Calculated properties

Cr3Co4Zn (space group R-3m, rhombohedral) by hybrid DFT (HSE06) (remark: doubtful: the cell isn't fully relaxed) => density of states within about 0.2 eV of the Fermi level 0.558 states/eV per atom, spin polarisation near the Fermi level 14.44 %, largest spin moment on one atom 3.490 μB
Mg3Cu2In (space group P4/mmm), on the lattice of Mg3Au2In by SG4 => density of states within about 0.2 eV of the Fermi level 0.320 states/eV per atom
Co3InN (space group Pm-3m, cubic) by vdW-DF-cx => density of states within about 0.2 eV of the Fermi level 0.722 states/eV per atom, spin polarisation near the Fermi level -33.23 %, largest spin moment on one atom 0.824 μB
Zr2TiC (space group P-6m2, hexagonal) by hybrid DFT (HSE06) => density of states within about 0.2 eV of the Fermi level 0.414 states/eV per atom
Ti3Ru2Ga (space group P4/mmm, tetragonal) by DFT (LDA) => density of states within about 0.2 eV of the Fermi level 0.606 states/eV per atom
NbHfS4 (space group P-6m2, hexagonal) by DFT (LDA) => density of states within about 0.2 eV of the Fermi level 0.559 states/eV per atom, shear modulus (Hill average) 22.68 GPa, Young's modulus (Hill average) 60.29 GPa, elastic constant C11 177.3 GPa, elastic constant C12 65.64 GPa, elastic constant C13 19.45 GPa
AgCuAl (space group Ama2, orthorhombic) by r²SCAN+SOC => density of states within about 0.2 eV of the Fermi level 0.247 states/eV per atom
Pt2Zn2Ge (space group P-3m1) by DFT (r2SCAN) => density of states within about 0.2 eV of the Fermi level 0.333 states/eV per atom, Drude plasma energy (mean over directions) 6.353 eV, Drude plasma energy (in the basal plane) 6.982 eV, Drude plasma energy (along c) 4.858 eV, resistivity times mean free path, ρλ (mean over directions) 10.89 10⁻¹⁶ Ω m², resistivity times mean free path, ρλ (in the basal plane) 9.497 10⁻¹⁶ Ω m²
SrCaAuZn (space group Amm2, orthorhombic) by r²SCAN+SOC => density of states within about 0.2 eV of the Fermi level 0.612 states/eV per atom, mean Fermi velocity 4.392 10⁵ m/s
Mg7Zn (space group Fm-3m, cubic) by SOGGA (remark: doubtful: the k-mesh, or the interpolation on it, may be too coarse) => density of states within about 0.2 eV of the Fermi level 0.459 states/eV per atom
ZrTiTe4 (space group C2/m), +2.4% uniaxial strain along [100], other dimensions held by HSE06+D3(BJ) => density of states within about 0.2 eV of the Fermi level 0.222 states/eV per atom
Ba2ZnAl (space group R3m, rhombohedral) by hybrid DFT (HSE06) => density of states within about 0.2 eV of the Fermi level 0.979 states/eV per atom, mean Fermi velocity 2.268 10⁵ m/s
Ni2Cd3 (space group P-3m1), on the lattice of Pd2Cd3 by HSE03 => density of states within about 0.2 eV of the Fermi level 0.440 states/eV per atom
ZrMo2SiC4 (space group P3m1), +1% biaxial strain in the (10-10) plane by DFT (r2SCAN) => density of states within about 0.2 eV of the Fermi level 0.320 states/eV per atom, energy relative to the unstrained cell 2.274 meV/atom, mean in-plane stress, positive in tension 2.849 GPa
Mg3Ir2PdIn3 (space group P-62m, hexagonal) by hybrid DFT (HSE06) => density of states within about 0.2 eV of the Fermi level 0.335 states/eV per atom
Ti6SiAs (space group Pm-3, cubic) by BLYP => density of states within about 0.2 eV of the Fermi level 1.654 states/eV per atom